Calculated properties

formula  space group  case  theory  remark  result
tetragonal Ru4NiAl5  P4/mmm, tetragonal  -  MACE-MPA-0 (machine-learned potential)  -  bulk modulus K 184 GPa
hexagonal Sr5Al6  P-6m2, hexagonal  La_Sr (14-fold site), 1 in 20  r2SCAN  -  electronic density of states near the Fermi level (within about 0.4 eV) 0.537 states/eV per atom
orthorhombic InAl4P2As3(100)  Imm2, orthorhombic  8.0 Å film  TASK  -  ionization energy 5.45 eV
NpI3  Cmcm  sheet, 1 layer  rVV10  -  net spin moment 1.00 Bohr magnetons per atom
tetragonal Co2AgCu  I4/mmm, tetragonal  Pd_Cu, 1 in 9  BEEF-vdW  -  electronic density of states near the Fermi level (within about 0.4 eV) 1.085 states/eV per atom; DOS spin polarization near E_F -74.28 %; total magnetization of the cell 30.69 Bohr magnetons; maximum spin magnetic moment on a single atom 1.737 Bohr magnetons
tetragonal Mg9InSn2  P4/mmm, tetragonal  Sn_i×, 24-atom cell, from the pure elements  PBEsol  doubtful  formation enthalpy 2.06 eV
SnNi2Se3  P-3m1  -  GAM  -  V/N 21.3 Å³/atom
monoclinic La4Zn4AlIn3  Pm, monoclinic  -  MACE-MPA-0 (machine-learned potential)  -  bulk modulus K 54 GPa
RhZn2Ga  P63/mmc  (11-20) surface, 10.4 Å film  LDA  -  electronic density of states near the Fermi level (within about 0.2 eV) 0.426 states/eV per atom
monoclinic Zn4STe3  Cm, monoclinic  -  GW (G0W0@PBE)  -  theoretical VBM–CBM gap 1.32 eV
Nb2CoAl3  P63/mmc  -  MS-PBEl  doubtful: it includes the strain energy of another functional's geometry  heat of formation -0.45 eV atom⁻¹
CoSe  -  sheet  PBEsol  -  workfunction 4.41 eV
rhombohedral Y8CTe3S3  R-3m, rhombohedral  Va_Y× (3-fold site), 30-atom cell, from the pure elements  r2SCAN  -  formation enthalpy 1.75 eV
YIn6  -  (100) slab, about 10 Å thick, with Zn for the outermost In  r2SCAN  -  workfunction 3.96 eV
C14 TiZn2(10-10)  P63/mmc, hexagonal  13.0 Å film  r2SCAN  -  net spin moment 0.48 Bohr magnetons per atom
orthorhombic CrPdAs  Pnma, orthorhombic  -  PBEsol  -  a-axis length 6.242 angstrom; b-axis lattice constant 3.775 angstrom; c 7.544 angstrom; ρ 8.719 g cm⁻³; mean nearest-neighbour (NN) spacing 2.455 angstrom; shortest nearest-neighbor distance 2.407 angstrom
cubic Fe3W  Pm-3m, cubic  -  HSE06  -  electronic density of states near the Fermi level (within about 0.4 eV) 0.415 states/eV per atom; DOS spin polarization near E_F -25.05 %; maximum spin magnetic moment on a single atom 1.906 Bohr magnetons
Hf2CN4  P-3m1  (10-11) surface, 14.2 Å film  HSE06  -  surface energy γ 0.96 J/m²
tetragonal Y8Ge5Sn  I-4, tetragonal  Sb_Ge (site 1 of 2), 1 in 10  vdW-DF-cx  doubtful: it includes the strain energy of another functional's geometry  substitution energy E_sub -0.26 eV
orthorhombic Zn3S2Te(010)  Imm2, orthorhombic  11.9 Å film  MS1  -  theoretical VBM–CBM gap 1.66 eV
monoclinic AuSn4Sb2(100)  C2/m, monoclinic  17.8 Å film  MVS  -  workfunction 4.46 eV
TiNiCu2  -  (010) slab, about 8 Å thick (on the ordered crystal's own axes), with Co for the outermost Cu  r2SCAN  doubtful  net spin moment 0.22 Bohr magnetons per atom
tetragonal PtNi2Cu3Al6  I4mm, tetragonal  In_Al (next to 6 Al, 2 Cu, 4 Ni and 2 Pt), 8.33% In  PBEsol  -  a-axis length 4.215 angstrom; c 17.62 angstrom; mean distance between the dopant and its 14 nearest neighbours 2.807 angstrom; volumetric strain based on volume per atom 2.397 %
orthorhombic In8Bi4SeS3  C222, orthorhombic  -  r2SCAN  -  heat of formation -0.29 eV atom⁻¹